Calculated properties

- CdBeSe2 (I-42d): AMSET without the carriers' screening of phonons (r²SCAN's bands fitted to HSE06's, with spin-orbit coupling) AMSET-calculated electron mobility μ_e at 900 K 48 cm² V⁻¹ s⁻¹, n-type PF_max at 900 K calculated with AMSET 4.2 μW/(cm K²), S (AMSET, n_e = 10¹⁹ cm⁻³, T = 900 K) -234 uV/K, ZT at optimal n-type doping (T = 900 K, assumed κ_L) 0.31, electron drift mobility along the second-best axis at T = 900 K from AMSET 49 cm² V⁻¹ s⁻¹, polar optical phonon scattering rate of electrons in the pure crystal at 900 K 158.5 per ps
- tetragonal ordered ZnSe₀.₂S₀.₈ (I4̄m2, tetragonal): AMSET without the carriers' screening of phonons (r²SCAN's bands fitted to HSE06's, with spin-orbit coupling) AMSET-calculated electron mobility μ_e at 900 K 52 cm² V⁻¹ s⁻¹, n-type PF_max at 900 K calculated with AMSET 4.6 μW/(cm K²), S (AMSET, n_e = 10¹⁹ cm⁻³, T = 900 K) -232 uV/K, ZT at optimal n-type doping (T = 900 K, assumed κ_L) 0.32, electron drift mobility along the second-best axis at T = 900 K from AMSET 53 cm² V⁻¹ s⁻¹, polar optical phonon scattering rate of electrons in the pure crystal at 900 K 151.4 per ps